Computed values

Au5Ag4Al (P4/mmm), Pb substituting for Al, 1 in 4 by PET-OMat-S (machine-learned potential) -> ΔE_sub 2.25 eV
IrCaSr₂ (Pnma), (010) facet, 9.7 Å film by hybrid DFT (HSE06) -> calculated energy band gap 0.00 eV
SnGe7SeTe7 (P1), neutral Se-on-Te antisite (site 6 of 7), 32-atom cell by rVV10 -> calculated E_gap (HOMO-LUMO) 0.025 eV
Fe₂CaSi₂ (I4/mmm) by DFT (PBEsol) -> electronic density of states near the Fermi level (within about 0.4 eV) 0.879 states/eV per atom, spin polarisation in the vicinity of the Fermi level -38.95 %, largest on-site spin moment 0.743 μ_B
InNbO₄ (indium orthoniobate) (P2/c), (010) facet, 5.8 Å film by r2SCAN+SOC -> electron affinity 3.92 eV
Ca3N2 (R-3c), (10-10) surface, 3.5 Å film by DFT (PBEsol) -> specific surface energy 0.73 J m⁻²
Ni₆VSi (P4/mmm), Pt_Ni (next to 8 Ni and 4 Si), 8.33% Pt by TM (remark: doubtful: the average over energy may be far from the value at the Fermi level itself, and can even change the other way) -> electronic density of states near the Fermi level (within about 0.4 eV) 0.847 states/eV per atom
η2-CuAl, neutral V_Cu (site 2 of 3), 30-atom cell, Al-rich by PBEsol+D3(BJ) (remark: doubtful: it includes the strain energy of another functional's geometry) -> E_form 0.83 eV